{"formula": "cubic MgCa₃O", "sg": "Pm-3m", "xc": "HISS", "density of states within about 0.2 eV of the Fermi level [states/eV per atom]": 0.358}
{"formula": "cubic MgPt₄Ba", "sg": "F-43m", "xc": "MS-PBEl", "density of states within about 0.2 eV of the Fermi level [states/eV per atom]": 0.804}
{"formula": "orthorhombic FeZn₅V₂", "sg": "C222", "case": "on the lattice of V2AlZn5", "xc": "v2-sregTM", "density of states within about 0.2 eV of the Fermi level [states/eV per atom]": 0.848, "spin polarisation near the Fermi level [%]": -4.57, "largest spin moment on one atom [μB]": 2.556}
{"formula": "rhombohedral IrBa", "sg": "R-3m", "xc": "GGA-PBEsol", "density of states within about 0.2 eV of the Fermi level [states/eV per atom]": 1.398, "mean Fermi velocity [10⁵ m/s]": 2.557, "Drude plasma energy (mean over directions) [eV]": 2.857, "Drude plasma energy (in the basal plane) [eV]": 3.291, "resistivity times mean free path, ρλ (mean over directions) [10⁻¹⁶ Ω m²]": 17.43, "resistivity times mean free path, ρλ (in the basal plane) [10⁻¹⁶ Ω m²]": 12.61}
{"formula": "tetragonal MoNbN", "sg": "P4/nmm", "case": "+1% biaxial strain in the (001) plane", "xc": "WC", "density of states within about 0.2 eV of the Fermi level [states/eV per atom]": 0.323}
{"formula": "hexagonal niobium diboride", "case": "+1.2% shear strain between [11-20] and [0001]", "xc": "WC", "density of states within about 0.2 eV of the Fermi level [states/eV per atom]": 0.345, "mean Fermi velocity [10⁵ m/s]": 8.148}
{"formula": "Ag2CuAl6", "sg": "P-3m1", "xc": "HSE", "density of states within about 0.2 eV of the Fermi level [states/eV per atom]": 0.238}
{"formula": "orthorhombic In₄Cu₃", "sg": "Cmmm", "xc": "LDA (VWN)", "density of states within about 0.2 eV of the Fermi level [states/eV per atom]": 0.329}
{"formula": "tetragonal Ni₅MnP", "sg": "P4/mmm", "xc": "AM05", "density of states within about 0.2 eV of the Fermi level [states/eV per atom]": 0.422, "spin polarisation near the Fermi level [%]": 61.12, "largest spin moment on one atom [μB]": 3.290}
{"formula": "monoclinic Zr₄CO₃", "sg": "P2/m", "xc": "HSE", "density of states within about 0.2 eV of the Fermi level [states/eV per atom]": 0.271}
{"formula": "tetragonal AuNi₂Si", "sg": "P4/mmm", "case": "on the lattice of Ni2AuGa", "xc": "OFR2", "remark": "doubtful", "density of states within about 0.2 eV of the Fermi level [states/eV per atom]": 0.782, "largest spin moment on one atom [μB]": 0.000}
{"formula": "Mg3Pd4Zn2", "sg": "P-3m1", "xc": "BEEF-vdW", "density of states within about 0.2 eV of the Fermi level [states/eV per atom]": 0.349}
{"formula": "orthorhombic CuBa₂O₃", "sg": "Immm", "case": "+0.5% uniaxial strain along [001]", "xc": "GGA-PBEsol", "density of states within about 0.2 eV of the Fermi level [states/eV per atom]": 0.116, "energy relative to the unstrained cell [meV/atom]": 0.167, "uniaxial stress, positive in tension [GPa]": 0.640}
{"formula": "IrCuAl3", "sg": "I4mm", "xc": "r²SCAN", "density of states within about 0.2 eV of the Fermi level [states/eV per atom]": 0.296}
{"formula": "orthorhombic Sn₅Ge₂Si₃", "sg": "Imm2", "xc": "GGA-PBEsol", "density of states within about 0.2 eV of the Fermi level [states/eV per atom]": 0.127}
{"formula": "In3GaN3Sb", "sg": "R3m", "xc": "r2SCAN+SOC", "density of states within about 0.2 eV of the Fermi level [states/eV per atom]": 0.122}
{"formula": "tetragonal PtYP₂", "sg": "I-4m2", "xc": "r2SCAN+rVV10", "density of states within about 0.2 eV of the Fermi level [states/eV per atom]": 0.288, "mean Fermi velocity [10⁵ m/s]": 7.049}
{"formula": "tetragonal IrMo", "sg": "P4/mmm", "xc": "GGA-PBEsol", "density of states within about 0.2 eV of the Fermi level [states/eV per atom]": 0.525, "mean Fermi velocity [10⁵ m/s]": 7.244, "Drude plasma energy (mean over directions) [eV]": 7.590, "Drude plasma energy (in the basal plane) [eV]": 7.826, "Drude plasma energy (along c) [eV]": 7.093, "resistivity times mean free path, ρλ (mean over directions) [10⁻¹⁶ Ω m²]": 7.308}
{"formula": "monoclinic NaRbO₆", "sg": "C2/m", "xc": "DFT-LDA", "density of states within about 0.2 eV of the Fermi level [states/eV per atom]": 1.480}
{"formula": "cubic IrW₃", "sg": "Pm-3n", "case": "on the lattice of Cr3Ir", "xc": "r2SCAN+SOC", "density of states within about 0.2 eV of the Fermi level [states/eV per atom]": 0.659}
{"formula": "trigonal RuVTiC", "sg": "P-3m1", "xc": "rMS-RPBEl", "density of states within about 0.2 eV of the Fermi level [states/eV per atom]": 0.661}
{"formula": "HgScAu2Si2", "sg": "P-6m2", "case": "+1.5% biaxial strain in the (0001) plane", "xc": "HLE17", "density of states within about 0.2 eV of the Fermi level [states/eV per atom]": 0.342}
{"formula": "cubic ZnCa₃O", "sg": "Pm-3m", "xc": "LDA (VWN)", "density of states within about 0.2 eV of the Fermi level [states/eV per atom]": 0.695}
{"formula": "tetragonal PtMg₂SrGe", "sg": "I4mm", "xc": "SG4", "density of states within about 0.2 eV of the Fermi level [states/eV per atom]": 0.459}